CuRbSe4 (space group P2_12_12_1), neutral copper vacancy (V_Cu), Cu-rich; DFT (r2SCAN); E_form 1.07 eV
RhSSn (space group Pbca), neutral rhodium vacancy (V_Rh), Rh-rich; DFT (r2SCAN); E_form 2.85 eV